First-principles data

Formula, Symmetry, Case, Theory, Remark, Result
α-cristobalite SiO2(101) with 4.9 single silanols per nm², -, "band of the symmetric C-H stretch of CH3 bonded to C (2 modes per cell) at the reacting site after the step O-H* + Ru(EtCp)(dmpd) → O-Ru(dmpd)* + EtCpH (dmpd = 2,4-dimethylpentadienyl), 1.6 nm² cell", rev-vdW-DF2, such values missed their lab check in r2SCAN+rVV10; the product may have lower forms, mean harmonic wavenumber weighted by IR intensity 2932 cm⁻¹
adsorbate-free Mo(110), -, "band of the bend of CH bonded to two C and two Mo (mixed with the bend of CH bonded to two C and Mo; C-C stretch of CH bonded to two C and two Mo; the 6th highest in wavenumber of 7 such; 2 modes per cell) at the reacting site after the step RuCp2 → Ru(C5H5)* + C5H5*, A_cell = 1.1 nm²", rev-vdW-DF2, such values missed their lab check in r2SCAN+rVV10; the product may have lower forms, mean harmonic wavenumber weighted by IR intensity 844 cm⁻¹
ferroelectric orthorhombic hafnia, -, "La_Hf–H_i pair, charge 0, C1 symmetry, local vibrational mode: the 2nd highest of 2, a bend or wag of H across its bond to O", r2SCAN meta-GGA, -, vibrational frequency in the harmonic approximation 952 cm⁻¹; harmonic vibrational frequency with ¹⁸O substituted for ¹⁶O at an O site 0.97 Å from the defect H atom 950 cm⁻¹
β-phase Si3N4 (0001) surface with areal densities of 6.0 NH2/nm² and 6.0 NH/nm², -, "loss peak (mostly the scissor of NH2 bonded to Si) in the infrared difference spectrum (after less before, reacting groups only, field normal to the surface, 20 cm-1 line width) of the step N-H* + SiPh(OMe)3 → N-SiPh(OMe)2* + MeOH, A_cell = 1.5 nm²", r²SCAN+rVV10, such values missed their lab check in r2SCAN+rVV10; the product may have lower forms, vibrational frequency in the harmonic approximation 1534 cm⁻¹
α-quartz germania, -, "H_i, charge +1, C1 symmetry, local vibrational mode: the 2nd highest of 3, a bend or wag of H across its bond to O", PBEsol at r²SCAN's lattice, -, vibrational frequency in the harmonic approximation 1244 cm⁻¹
4H-silicon carbide, "P6_3mc, hexagonal", "C_Si–Mg_Si pair, 4H polytype, charge -2, C1 symmetry, local vibrational mode: the 3rd highest of 4, mostly of atoms other than the defect's C, in a phonon gap", r2SCAN meta-GGA, "its lab check passed, but had no case like this", vibrational frequency in the harmonic approximation 666 cm⁻¹; harmonic frequency with ¹³C substituted for ¹²C at the defect C atom 664 cm⁻¹; ω_harm (¹²C → ¹³C at one C 1.59 Å from defect C) 657 cm⁻¹
hydroxylated α-Al2O3(1-102) surface with 4.1 terminal and 4.1 bridging OH groups per nm², -, "band of the bend of OH bonded to three Al (the 3rd highest in wavenumber of 4 such; one mode per cell) at the reacting site after the step O-H* + HfCl4 → O-HfCl3* + HCl, A_cell = 1.2 nm²", DFT (PBEsol), such values missed their lab check in r2SCAN+rVV10; the product may have lower forms, vibrational frequency in the harmonic approximation 907 cm⁻¹
hexagonal lanthana, "P-3m1, trigonal", "C_La, charge +1, at a 4-fold site of O, 4-fold site of O and a 4-fold site of O, C1 symmetry, local vibrational mode: the highest of 6", PBEsol at r²SCAN's lattice, "its lab check passed, but had no case like this; the structure may be metastable in r2SCAN", vibrational frequency in the harmonic approximation 1347 cm⁻¹
gallium(III) arsenide, -, "B_Ga–O_As pair, charge +1, Cs symmetry, local vibrational mode: the 3rd highest of 4", RPBE at r²SCAN's lattice, the structure may be metastable in r2SCAN, "harmonic mode frequency ω (64-site supercell, Brillouin zone sampled at one point) 418 cm⁻¹"
gallium(III) nitride, -, "Ge_Ga–F_i pair, charge 0, Cs symmetry, local vibrational mode: the 3rd highest of 8 found about its light atoms, mostly of atoms other than the defect's F", HSE06 at r²SCAN's lattice, further local modes may be missing, vibrational frequency in the harmonic approximation 790 cm⁻¹
adsorbate-free Ru(0001), -, "band of the Ru-O stretch of O bonded to Mo and Ru (mixed with the Mo-Cl stretch of Cl bonded to Mo; the higher in wavenumber of 2 such; one mode per cell) at the reacting site before the step MoO2Cl* → MoO2* + Cl* (earlier: MoO2Cl2 dissociates at its bond to Cl), A_cell = 1.0 nm²", r²SCAN+rVV10, such values missed their lab check in r2SCAN+rVV10, vibrational frequency in the harmonic approximation 433 cm⁻¹
otherwise H-covered Si(110), -, "gain peak (mostly the Si-H stretch of SiH2 bonded to Ge and Si) in the infrared difference spectrum (after less before, reacting groups only, field normal to the surface, 20 cm-1 line width) of the step Si2H6(g) → Si2H5* + H* (at two bonded surface atoms (bare Si and bare Ge)), 1.3 nm² cell", r²SCAN+rVV10, the product may have lower forms, vibrational frequency in the harmonic approximation 2158 cm⁻¹
a-InGaZnO4 with 6.9 surface OH sites per nm², -, "band of the antisymmetric Si-Cl stretch of Cl bonded to Si (3 modes per cell) at the reacting site after the step O-H* + Si2Cl6 → O-Si(SiCl3)Cl2* + HCl (SiCl3 = trichlorosilyl), A_cell = 1.2 nm²", r²SCAN+rVV10, "such values missed their lab check in r2SCAN+rVV10; one small patch, and a learned potential made the glass; the product may have lower forms", mean harmonic wavenumber weighted by IR intensity 567 cm⁻¹; harmonic vibrational frequency upon H-to-D isotopic substitution 566 cm⁻¹
cubic yttria, "Ia-3, cubic", "Zr_Y–H_i pair, charge -1, C1 symmetry, local vibrational mode: the 3rd highest of 3", RPBE at r²SCAN's lattice, -, vibrational frequency in the harmonic approximation 940 cm⁻¹
"NH2/H-terminated AlN(10-10) (one NH2 on each surface Al, one H on each surface N)", -, "band of the N-H stretch of hydrogen-bonded NH2 bonded to Al (one mode per cell) at the reacting site before the step N-H* + N-Hf(NH2)3* → (N)2Hf(NH2)2* + NH3 (earlier: HfCl4 binds at N-H and loses Cl as HCl, then NH3 replaces the grafted group's Cl with NH2, releasing HCl (three times)), A_cell = 0.9 nm²", rev-vdW-DF2, -, vibrational frequency in the harmonic approximation 3276 cm⁻¹